First-principles data

[r²SCAN] amorphous InGaZnO4 of low density (4.75 g/cm³), O atom (bonded to 1 In, 1 Ga and 2 Zn; 2.65 Å from the defect) at an O vacancy (charge 0; the missing O was bonded to 2 In, 1 Ga and 1 Zn; nearest metals Ga at 2.0 Å, Zn at 2.5 Å, In at 2.6 Å, In at 2.9 Å and Zn at 3.3 Å) (remark: not checked against measurements; a learned potential made the glass; with the core hole its sign may differ): ΔEB(O 1s, initial state) with respect to the pristine-film O average = 0.58 eV, initial-state O 1s core-level binding energy shift relative to the same atom in the defect-free structure = 0.27 eV